First-principles data

formula	case	functional	remark	Co 2p3/2 BE (vs. EF, one-point calibration to experiment) [eV]
bare Co(0001)	surface Co atom (bonded to 9 Co, and to C of the adsorbate; level with the adsorbate-free surface's top heavy atom) beside intact adsorbed benzotriazole, coverage 1.19 per nm²	PBEsol ΔSCF on r²SCAN+rVV10 geometries	its lab check passed, but had no case like this; its calibration, in a metal, may not carry over; about the mean of a spin-split line	778.16